Formula  Symmetry  System  Functional  Computed minimum direct energy gap [eV]  expt.
B3 AlSb  -  -  GW (G₀W₀@PBE)  2.461  smallest direct gap = 2.22 eV (single crystal, 300 K, p-type, electroreflectance)
LaYAl2O6  P4/mmm  +0.8% uniaxial strain along [001]  DFT-PBEsol  3.106  -